First-principles data

Hg2Se2TeZn (P1); r2SCAN; mixing enthalpy with respect to P31m Hg3Se2Te and P31m Zn3Se2Te: 5.678 meV per atom